formula, symmetry, case, functional, remark, result
monoclinic ZrO2, P21/c, "Ga on Zr's site next to Nb on Zr's site, in its lowest form at each charge", DFT-HSE06, the supercell may bias an open shell's anisotropy; not checked against measurements, "change in formation energy at a hydrostatic volume change of -1.5% (charge -1, Fermi level at the valence band top) -71 meV; change in formation energy at a hydrostatic volume change of +1.5% (charge -1, Fermi level at the valence band top) 87 meV; change in formation energy at -2% biaxial strain in the (001) plane (charge -1, Fermi level at the valence band top) -267 meV; change in formation energy at +2% biaxial strain in the (001) plane (charge -1, Fermi level at the valence band top) 219 meV; change in formation energy at -1% strain under uniaxial stress along [100] (charge -1, Fermi level at the valence band top) 1 meV; change in formation energy at +1% strain under uniaxial stress along [100] (charge -1, Fermi level at the valence band top) 2 meV"
cyclo-C(CH₂CH₃)CH₂CH₂CH₂CH/RuAl(110) (Al/Ru termination), -, -, RPBE//rev-vdW-DF2, the same calculation in rev-vdW-DF2 missed its lab check, adsorption energy (negative if bound) 0.15 eV; formation energy (against CH4(g) and H2(g)) 6.95 eV
ferroelectric orthorhombic HfO₂, -, "(La_Hf–Si_Hf) defect complex, charge 0, spin 1/2, about C1 symmetry, nucleus: La with 8 O at 2.32 to 2.90 Å, part of the defect, 4.54 Å from the atom with the most spin", DFT-HSE06, "a lower, rearranged state exists; the electron may be partly the host's own; the isotropic part lacks core polarization", principal ¹³⁹La hyperfine value (smallest in size) 20.0 MHz; principal ¹³⁹La hyperfine value (middle in size) 20.2 MHz; principal ¹³⁹La hyperfine value (largest in size) 47.6 MHz
non-crystalline La₂Hf₂O₇, -, "reaction La-O + NH3 → La-NH2 + H-O of one molecule with one La-O bond, single typical site, bond length 2.55 Å, first shell of target La: 8 O, of leaving O: 1 Hf and 3 La, angles to the bond at O: 101°, 111°, 115°", rev-vdW-DF2 on r²SCAN+rVV10 geometries, "barely checked against measurements; a learned potential made the glass; other bonds change too; probably about 0.2 eV too low, to judge by coupled cluster on molecules; the search is unsure in glasses with a metal; the attacked bond doesn't fully break; includes a lasting rearrangement of the glass; a higher saddle may lie on the way", transition-state energy (relative to the free gas and the empty glass) 1.78 eV
"α-cristobalite SiO₂(101) with 4.9 F per nm², further modified by adding HF (4.9 per nm²)", -, "recoil ejection of HF from the surface, non-covalently held HF, kicked as one body along the outward normal with 1.106 eV, F depth 1.21 Å from the topmost atom, 1.63 nm² cell, 0 K, one trajectory", r²SCAN molecular dynamics, "may be off, as the trajectory didn't conserve energy well", kinetic energy of the HF along the normal (at 154.3 fs) 0.19 eV
rutile TiO2, P42/mnm, "Rh on Ti's site, charge 0, spin 1/2, about C2h symmetry, nucleus: O with 2 Ti at 1.90 to 1.96 Å and 1 Rh at 2.00 Å, 2.0 Å from the atom with the most spin, mean of 2 alike", DFT-HSE06, -, isotropic ¹⁷O hyperfine coupling a -1.27 MHz; axial ¹⁷O hyperfine coupling b (A∥ = a + 2b) -3.23 MHz; quadrupole coupling eQVzz/h of ¹⁷O -5.20 MHz; field-gradient asymmetry η 0.48; net spin on the atom (in its Voronoi cell) 0.009 electrons; net p spin on the atom (in its PAW sphere) 0.006 electrons
amorphous gallium zinc oxide with an atomic Ga:Zn ratio of 1:1, -, "O atom (bonded to 2 Ga and 1 Zn; 2.55 Å from the defect) at interstitial H (charge +1; as a hydroxyl; nearest metals Zn at 2.3 Å, Zn at 2.4 Å, Zn at 2.4 Å, Zn at 2.6 Å and Ga at 3.6 Å)", LAK on r²SCAN geometries, such values missed their lab check; a learned potential made the glass, quadrupole coupling C_Q of ¹⁷O 4.89 MHz
the reaction SiHI* → SiH* + I* on Si-terminated Mo5Si3(110), -, -, optB88-vdW//rev-vdW-DF2, the same calculation in rev-vdW-DF2 missed its lab check, activation barrier from the adsorbed reactant 0.29 eV